Simulation summary

According to QSGW, RuAsP (space group Pmn21, #31) has a lowest direct quasiparticle bandgap at the QSGW level of 1.38 eV.
According to QSGW, LiMgH3 (space group R3c, #161) has a lowest direct quasiparticle bandgap at the QSGW level of 8.03 eV.
At the QSGW level, Cs2LiInF6 (space group Fm-3m) shows a lowest direct quasiparticle bandgap at the QSGW level of 11.70 eV.
At the QSGW level, CsAu (space group Pm-3m, #221) shows a lowest direct quasiparticle bandgap at the QSGW level of 3.34 eV.
At the QSGW level, Ca2PdTiO6 (space group P21/c, #14) shows a lowest direct quasiparticle bandgap at the QSGW level of 2.43 eV.